Calculated properties

With PBE0-1/3, we obtain for thortveitite (scandium disilicate) in C2/m a calculated largest gap near E_F of 8.143 eV and a calculated HOMO-LUMO gap of 8.143 eV.